{"compound": "CuTi₃₂C₂₈", "space_group": "R32", "method": "r²SCAN", "net magnetization [μ_B/atom]": 0.00}